DFT results

At the PBEsol level, the band of the rock of CH3 bonded to Si (mixed with the antisymmetric Si-C stretch of CH3 bonded to Si; the 3rd highest in wavenumber of 3 such; 3 modes per cell) at the reacting site after the step Si-H* + SiMe3(NMe2) → Si-SiMe3* + HNMe2 on Si0.5Ge0.5(100)-(2×1):H (one H bonded to each dimer atom) (A_cell = 1.2 nm²) (remark: one random arrangement of the alloy; the product may have lower forms) shows a mean harmonic wavenumber weighted by IR intensity of 670 cm-1.
According to r²SCAN, a defect pair of P replacing Si and B replacing Si in alpha-quartz SiO2 (charge 0, C1 symmetry, local vibrational mode: the 5th highest of 6, in a phonon gap) (remark: its lab check passed, but had no case like this) has a wave number within the harmonic approximation of 947 cm-1 and a harmonic vibrational frequency with the defect's ¹¹B replaced by ¹⁰B of 956 cm-1.
According to PBEsol at r2SCAN's lattice, P on Si's site next to interstitial H in HfSiO4 [I41/amd] (charge -2, C1 symmetry, local vibrational mode: the highest of 2, mainly a stretch of Si-H) (remark: the structure may be metastable in r2SCAN; rough, as the stretch pulls hard on its neighbours) has a wave number within the harmonic approximation of 2006 cm-1.
At the PBEsol level, the band of the O-H stretch of weakly hydrogen-bonded OH bonded to two Al (the lower in wavenumber of 2 such; one mode per cell) at the reacting site after the step O-H* + MoOCl4 → O-MoOCl3* + HCl on hydroxylated α-Al2O3(0001) (15.3 bridging OH/nm²) (A_cell = 1.4 nm²) (remark: such values missed their lab check in r2SCAN+rVV10; the product may have lower forms) shows a wave number (harmonic) of 3379 cm-1.